According to r2SCAN, Zr<sub>2</sub>PtSi<sub>2</sub>(112) surface (space group Immm, orthorhombic) has a work function of 4.3 eV.
At the r2SCAN level, the (110) surface of UNi4Pt (space group F-43m) shows a work function of 3.8 eV.
At the r2SCAN level, TbPtIn(30-32) surface (space group P-62m, hexagonal) shows a work function of 3.7 eV.
At the r2SCAN level, Mn<sub>5</sub>Al(100) surface (space group Cmmm, orthorhombic) shows a work function of 4.3 eV.
According to r2SCAN, MgTi<sub>4</sub>N<sub>5</sub>(010) surface (space group Immm, orthorhombic) has a work function of 2.8 eV.
According to r2SCAN, Hf<sub>4</sub>BN<sub>3</sub>(31-1) surface (space group C2/m, monoclinic) has a work function of 2.8 eV.
According to r²SCAN+rVV10, NaCd<sub>3</sub>(103) surface (space group Fm-3m, cubic) has a work function of 3.2 eV.
At the r2SCAN level, the (110) surface of TiV2N (space group P4/nmm) shows a work function of 4.1 eV.
According to r2SCAN, Co<sub>2</sub>GeAs(210) surface (space group P2<sub>1</sub>/c, monoclinic) (spin polarisation off) has a work function of 4.8 eV.
According to r2SCAN, the (110) surface of Hf2ZrGe2 (space group P4/mbm) has a work function of 4.3 eV.
According to r²SCAN+rVV10, the (001) surface of BaLaBi (space group I4/mmm) has a work function of 2.0 eV.
According to r2SCAN, TiNb<sub>4</sub>Mo<sub>3</sub>(104) surface (space group P4/mmm, tetragonal) has a work function of 4.6 eV.
At the r2SCAN level, the (101) surface of TaWB (space group P4/mbm) shows a work function of 3.9 eV.
According to r2SCAN, CoGe<sub>2</sub>(210) surface (space group Cmce, orthorhombic) (spin polarisation off) has a work function of 4.8 eV.
According to r2SCAN, the (10-10) surface of Nb4AlC3 (space group P63/mmc) has a work function of 3.9 eV.
At the r2SCAN level, ScTi<sub>2</sub>O<sub>5</sub>(112) surface (space group C2/c, monoclinic) shows a work function of 4.0 eV.
At the r2SCAN level, Pd<sub>5</sub>AlSb(102) surface (space group Pnma, orthorhombic) shows a work function of 4.6 eV.
At the r2SCAN level, Ta<sub>2</sub>W<sub>5</sub>(11-20) surface (space group R-3m, rhombohedral) shows a work function of 4.8 eV.
According to r²SCAN+rVV10, Hg<sub>3</sub>AsF<sub>6</sub>(2-1-11) surface (space group P-31m, trigonal) has a work function of 5.2 eV.
At the r²SCAN+rVV10 level, K<sub>3</sub>In<sub>4</sub>Bi<sub>4</sub>(110) surface (space group Immm, orthorhombic) shows a work function of 3.0 eV.
At the r2SCAN level, ScNiSn(201) surface (space group Pnma, orthorhombic) (spin polarisation off) shows a work function of 3.9 eV.
According to r2SCAN, Ti<sub>4</sub>N<sub>3</sub>(10-14) surface (space group R-3m, rhombohedral) has a work function of 3.1 eV.
According to r2SCAN, Ni<sub>2</sub>TiSi(110) surface (space group Fm-3m, cubic) (spin polarisation off) has a work function of 4.2 eV.
At the r2SCAN level, Pr<sub>3</sub>Cu<sub>4</sub>Si<sub>4</sub>(017) surface (space group Immm, orthorhombic) shows a work function of 3.7 eV.
According to r2SCAN, Fe<sub>5</sub>B<sub>2</sub>(10-1) surface (space group C2/c, monoclinic) has a work function of 4.0 eV.
According to r2SCAN, NaGd<sub>2</sub>Te<sub>3</sub>(011) surface (space group Immm, orthorhombic) has a work function of 2.6 eV.
According to r2SCAN, A15 Ta<sub>3</sub>Sb(110) surface has a work function of 4.3 eV.
At the r2SCAN level, NbW<sub>2</sub>Mo<sub>8</sub>(001) surface (space group C2/m, monoclinic) shows a work function of 3.7 eV.
At the r2SCAN level, Nb<sub>6</sub>InSb(111) surface (space group Pm-3, cubic) shows a work function of 3.8 eV.
At the r2SCAN level, D03 Fe<sub>3</sub>Ga(210) surface shows a work function of 4.4 eV.
According to r2SCAN, Pd<sub>8</sub>Ge<sub>2</sub>Si(201) surface (space group C2/m, monoclinic) has a work function of 4.6 eV.
According to r2SCAN, BaAuSi(11-22) surface (space group P-6m2, hexagonal) has a work function of 3.0 eV.